Simulation summary

(101) face of α-cristobalite (SiO2) bearing 4.9 NH2 groups per square nanometer, (cyclopentadienyl)tris(dimethylamido)hafnium adsorbed, 1.63 nm² cell by r²SCAN+rVV10 (remark: the slab has a lower form; the surface is metastable, as it has a lower form) → shortest distance from the molecule's N to the surface's H 2.22 Å, net Bader charge of the adsorbed molecule 0.02 e
clean W(110) surface, bis(tert-butylimido)bis(dimethylamido)molybdenum adsorbed on a full inhibitor layer of butanethiol (bound by BuSH → C4H9S* + ½ H2; 6.1 per nm²), 1.48 nm² cell by r²SCAN+rVV10 (remark: not checked against measurements) → molecular adsorption energy (negative if bound) -0.58 eV
aminated monoclinic HfO2(001) with 3.8 × 10¹⁴ cm⁻² bridging NH2 and 3.8 × 10¹⁴ cm⁻² bridging OH, reaction O-H* + HfCl4 → O-HfCl3* + HCl at a full inhibitor layer of aniline (bound by aniline + NH2* → C6H6N* + NH3; 3.8 per nm²), 1.06 nm² cell, gas at 10 Pa by transition-state theory on HSE06-D3(BJ)//r²SCAN+rVV10 (remark: not checked against measurements; from a constrained structure, not a true saddle; the slab has a lower form; the true top may be higher; with estimated vibrations) → log10 of the net rate per site in s⁻¹, ignoring competing reactions (150 °C) -17.1, log10 of the net rate per site in s⁻¹, ignoring competing reactions (250 °C) -14.0, log10 of the net rate per site in s⁻¹, ignoring competing reactions (350 °C) -11.8
TiN (100), bare, reaction Ru(EtCp)2 → C14H17Ru* + H* (by C-H scission, on the surface's metal atoms; Ru(EtCp)2 = bis(ethylcyclopentadienyl)ruthenium) at a full inhibitor layer of phenylphosphonic acid (bound by PhPO3H2 → PC6H6O3* + ½ H2; 4.5 per nm²), 1.78 nm² cell by optB88-vdW//r²SCAN+rVV10 (remark: not checked against measurements; from a constrained structure, not a true saddle; its electronic state is in doubt) → activation barrier (from the adsorbed state) 3.79 eV
clean Cu(110) surface, reaction MoCl5 → MoCl4* + Cl* at a full inhibitor layer of (dimethylamino)trimethylsilane (bound by SiMe3(NMe2) → SiC5H14N* + ½ H2; 1.9 per nm²), 1.08 nm² cell, gas at 10 Pa by transition-state theory on rev-vdW-DF2//r²SCAN+rVV10 (remark: not checked against measurements; an unconfirmed saddle; the inhibitors move aside, over an unknown barrier; the product can fall back, so it assumes a further step that takes 1 s; with estimated vibrations) → log10 of the net rate per site in s⁻¹, ignoring competing reactions (250 °C) 2.7, log10 of the net rate per site in s⁻¹, ignoring competing reactions (400 °C) 2.3, log10 of the net rate per site in s⁻¹, ignoring competing reactions (550 °C) 2.0
clean Ru(0001) surface, bis(ethylcyclopentadienyl)ruthenium adsorbed on a full inhibitor layer of 1,3-diisopropylimidazol-2-ylidene (bound by IiPr → C9H15N2* + ½ H2; 1.9 per nm²), 1.57 nm² cell by r²SCAN+rVV10 (remark: not checked against measurements) → molecular adsorption energy (negative if bound) -0.67 eV